First-principles data

Crystal, Space group, Method, ħω_p [eV], Root mean square (RMS) electron velocity on the Fermi surface [×10⁵ m/s], Product of electrical resistivity ρ and carrier mean free path λ [×10⁻¹⁶ Ω m²], "ωp,min [eV]", Maximum Drude plasma frequency [eV], Product of resistivity and electron mean free path along the most favourable axis [×10⁻¹⁶ Ω m²]
MgZrTi2C, P4/mmm, r²SCAN, 1.75, 2.48, 44.8, 1.67, 1.91, 39.7
Ag2 Al1 Mg1 Zn1, "P3m1, no. 156", r²SCAN, 6.69, 11.2, 12.5, 6.67, 6.73, 12.1
I2 P1 Pa2, "P-3m1, no. 164", r²SCAN+rVV10, 1.74, 2.72, 47.3, 0.25, 2.13, 32.0
CaNiBi2, P4/nmm, r²SCAN+rVV10, 5.39, 6.85, 13.9, 1.81, 6.47, 10.0